The (100) facet of V₃C (space group #59) (6.2 Å film) was studied in DFT-LDA, where its net magnetic moment μ equals 0.25 μB/atom.
PdSi₃P₂ (space group #1) was studied in HSE, where its calculated widest DOS gap near the Fermi level EF equals 0.364 eV and its calculated energy separation between the highest filled and lowest empty states equals 0.364 eV.